We ran GGA-PBEsol on Cd3HgS4 [Cmmm] (on the lattice of Mg3HgS4) (remark: without LO-TO splitting) and found that its highest zone-center phonon is 303 cm⁻¹.
When CsCl-type cadmium oxide is calculated with LDA (remark: doubtful: it includes the strain energy of another functional's geometry), the energy relative to the zinc blende structure is 290.4 meV/atom.
We ran GGA-PBEsol on CdHgMg2Te6Zn2 [No. 3] (+2.4% biaxial strain in the (001) plane) and found that its energy relative to the unstrained cell is 7.842 meV/atom and its mean in-plane stress, positive in tension is 1.799 GPa.
We ran GGA-PBEsol on Cl6RbScZn [No. 149] and found that its highest zone-centre vibration of the computed cell is 320.8 cm⁻¹.